Computed values

Compound, Space group, Theory, ρ_calc [g/cm3], Mean NN distance [Å], Cell parameter a [Å], Unit cell dimension c [Å], Mean interatomic distance between vanadium and its 4 nearest neighbouring atoms [Å]
LaVN2, P4/mmm, r2SCAN meta-GGA, 6.635, 2.134, 3.931, 3.528, 1.965